Simulation summary

CdZnSi4O10 [Amm2] by PBEsol => formation energy -2.29 eV per atom
GeHf2O6 [C222], +2% biaxial strain in the (100) plane, other dimensions held by r2SCAN => mean electron effective mass 0.66 electron masses